DFT results

Within DFT-r2SCAN, Na substituting for Hg in CuHg2GaSe4 (I-42m) (1 in 8) is found to have a length of lattice vector a of 5.784 Å, a c-axis lattice parameter of 12.18 Å, a mean distance between the dopant and its 4 nearest neighbours of 2.726 Å and a change in cell volume per atom of -0.033 %.
Within r2SCAN+SOC, a neutral silicon vacancy (next to 4 Ge, 1 Mo, 1 Si and 4 W) in WMoGeSi3 (P4/mmm) (48-site supercell, all Δμ = 0 relative to the elemental phases) (remark: doubtful: it includes the strain energy of another functional's geometry) is found to have a formation energy of 1.9 eV.
Zr3Co3Zn2Hg (Amm2) was studied in DFT-PBEsol, where its formation energy per atom equals -0.3 eV atom⁻¹.
Within DFT-PBEsol, HfTaN (100) (P4/nmm) (8.2 Å slab) is found to have a γ_surf of 2.7 J/m².
Within HSE06+D3, Mo2S2SeTe (C2/m) is found to have a length of lattice vector a of 27.07 Å, a b-axis lattice constant of 3.251 Å, a c-axis lattice parameter of 5.589 Å, a mass per unit volume of 6.323 g cm⁻³, a mean nearest-neighbour distance of 2.450 Å and a ∠(a, c) of the conventional cell of 98.84 °.
Cd2AlBiO6 (R3) was studied in evGW0@r2SCAN, where its calculated HOMO-LUMO gap equals 1.933 eV.
Within DFT-r2SCAN, TiTaNbRh (P4mm) is found to have a mean atomic volume of 16 Å³/atom.
Zr4ZnGa (P4/mcc) was studied in DFT-r2SCAN, where its length of lattice vector a equals 6.823 Å and its c-axis lattice parameter equals 5.213 Å.
Zn2SnGeO6 (R3) was studied in DFT-r2SCAN, where its length of lattice vector a equals 5.153 Å and its c-axis lattice parameter equals 13.58 Å.
Within r2SCAN+SOC, In4SnTe5 (110) (I4/mmm) (12.4 Å slab) is found to have a work function φ of 4.4 eV.
A (010) film of TiNiCu2 (slab thickness of about 8 Å, surface indexed in the ordered cell) was studied in DFT-PBEsol, where its length of lattice vector a equals 5.067 Å, its b-axis lattice constant equals 5.536 Å, its mean nearest-neighbour distance equals 2.398 Å and its out-of-plane distance between the outermost atoms equals 5.682 Å.
Within DFT (LDA), a tin dopant on a gallium site (site 1 of 2) in ZnGa4GeN6 (Cm) (substitution level 1/12) (remark: doubtful: it includes the strain energy of another functional's geometry) is found to have a substitutional energy of 3.0 eV.
Within PET-OMat-S (machine-learned potential), Ir4Ni5 (I4/mmm) is found to have a mean atomic volume of 13 Å³/atom.
Within rMS-RPBEl, Sr2MgZn (110) (P4/mmm) (11.0 Å slab) is found to have a work function φ of 2.5 eV.
Within DFT (LDA), Al substituting for Ag in Ag (Fm-3m) (1 in 27) (remark: doubtful) is found to have an average DOS within approximately ±0.4 eV of the Fermi level of 0.315 states/eV per atom.
In3GaAl4P8 (P3m1) was studied in DFT-r2SCAN, where its length of lattice vector a equals 3.971 Å and its c-axis lattice parameter equals 26.23 Å.
YNi4Ga2Al (11-20) (R-3m) (8.0 Å slab) was studied in DFT-HSE06, where its work function φ equals 4.3 eV.
Neutral argon at an interstitial site in Mg2Pt6B (P4/mmm) (36-atom simulation cell) was studied in MVS, where its average DOS within approximately ±0.4 eV of the Fermi level equals 0.429 states/eV per atom.
Within PET-MAD-S 1.6 (machine-learned potential), K2Se5 (C2/m) is found to have a mean atomic volume of 29 Å³/atom.
Within HISS, a neutral silicon-on-cobalt antisite in Y2RuCoSi2 (P-4m2) (24-atom simulation cell) is found to have an average DOS within approximately ±0.4 eV of the Fermi level of 0.427 states/eV per atom.
Ni2Al5 (001) (C2/c) (13.2 Å slab) was studied in DFT-HSE06, where its work function φ equals 4.4 eV.
The (11-20) surface of AuCoS2 (P63/mmc) (8.3 Å film) was studied in r2SCAN+rVV10, where its calculated direct band gap equals 0.173 eV.
A neutral cobalt vacancy (site 1 of 4) in TiTaIr2Co4 (Pmm2) (32-atom simulation cell) was studied in DFT-r2SCAN, where its average DOS within approximately ±0.4 eV of the Fermi level equals 0.933 states/eV per atom.
A (001) film of Au2Cu3Al2 (about 13 Å thick, orientation given in the ordered crystal's axes, with indium in place of the outermost aluminum) was studied in TASK, where its average DOS within approximately ±0.2 eV of the Fermi level equals 0.277 states/eV per atom.